Computed values

## Fe on Ga's site with added H near the interface of Si3N4 on the polar faces of GaN, 3.2 Å into the GaN from interface 1, the Ga face, (0001), of GaN against Si3N4
r2SCAN results
remark: one site in one model; not checked against measurements
H binding energy (positive if bound) relative to interstitial H 4.9 Å into GaN, Fermi level at the GaN VBM: -0.01 eV